reaction MoO2Br2* + Si* → MoO2Br* + SiBr* on Mo(110) precovered with 10.7 Si per nm², 1.12 nm² surface supercell
functional: r²SCAN+rVV10//rev-vdW-DF2
remark: the same calculation in rev-vdW-DF2 missed its lab check on clean surfaces' barriers; an adsorbed state may be short-lived; the surface itself rearranges; only an estimate, as no saddle converged
E_TS − E_IS, with the reactants adsorbed separately as the initial state: 0.45 eV

elementary step CH3CH* + O* → CH3C* + OH* on Ru(10-15)
functional: RPBE//rev-vdW-DF2
E_TS − E_IS, with the reactants adsorbed separately as the initial state: 1.64 eV